- wurtzite GaN alloyed with Zn and Ti at 12.5% and 12.5% of the cation sites, respectively, stress-free, one quasi-random Ga36Zn6Ti6N48 cell: r2SCAN (remark: not checked against measurements) clamped static relative permittivity perpendicular to the c axis 11.02, c-axis static dielectric constant, strain-clamped 12.99
- the (11-26)[1-100] symmetric tilt grain boundary in hcp Zr: r2SCAN (remark: not checked against measurements) bulk work of separation W_sep for the same planes as the GB 3.86 J/m^2